Computed values

Task: estimate the PBEsol result for tetragonal CuY2S4 [I4/mmm, tetragonal].
Answer: atomic volume 19.4 Å^3/atom

Q: What does SevenNet-0 (machine-learned potential) give for monoclinic ordered Cd0.75Hg0.25Te [Pm, monoclinic] (+1.5% uniaxial deformation along [010])?
A: The atomic volume is 36.7 Å^3/atom.